First-principles data

Q: What does SevenNet-l3i5 (machine-learned potential) give for HfNbTa4Si12 in I222, orthorhombic?
A: The transverse speed of sound in a polycrystal is 3.219 km/s and the elastic Debye temperature is 434.7 K.

Task: estimate the PET-OMat-S (machine-learned potential) result for SrEuSiGe3 in Imm2, orthorhombic.
Answer: transverse speed of sound in a polycrystal 2.005 km/s and elastic Debye temperature 230.3 K

Q: What does SevenNet-0 (machine-learned potential) give for HfZrAl6 in Cmcm?
A: The transverse speed of sound in a polycrystal is 2.362 km/s and the elastic Debye temperature is 306.3 K.

Task: estimate the optB88-vdW result for CdPbSe2 in P4/mmm.
Answer: transverse speed of sound in a polycrystal 1.870 km/s and elastic Debye temperature 205.3 K

Q: What does MACE-MPA-0+D3(BJ) (machine-learned potential) give for Na2BaMgPNO8 in P3?
A: The transverse speed of sound in a polycrystal is 3.263 km/s and the elastic Debye temperature is 471.0 K.

Q: What does MACE-MPA-0 (machine-learned potential) give for Sr3CaZn2N4 in Amm2?
A: The transverse speed of sound in a polycrystal is 2.778 km/s and the elastic Debye temperature is 347.4 K.

Task: estimate the PBEsol result for NaSbTeSe in P2/m, monoclinic.
Answer: transverse speed of sound in a polycrystal 1.959 km/s and elastic Debye temperature 212.7 K

Task: estimate the r2SCAN result for YNbO4 in P21.
Answer: transverse speed of sound in a polycrystal 3.708 km/s and elastic Debye temperature 536.7 K

Q: What does PBEsol give for CsKPdF6 in F-43m?
A: The transverse speed of sound in a polycrystal is 1.303 km/s and the elastic Debye temperature is 165.4 K.

Q: What does SevenNet-0 (machine-learned potential) give for BaSr2Ti3O9 in P-3m1, trigonal?
A: The transverse speed of sound in a polycrystal is 4.308 km/s and the elastic Debye temperature is 612.5 K.

Task: estimate the SevenNet-0 (machine-learned potential) result for PdPt3 in Pm-3m, cubic.
Answer: transverse speed of sound in a polycrystal 1.632 km/s and elastic Debye temperature 219.7 K

Q: What does PET-OMat-S (machine-learned potential) give for TaVP2O10 in Cm, monoclinic?
A: The transverse speed of sound in a polycrystal is 2.789 km/s and the elastic Debye temperature is 392.7 K.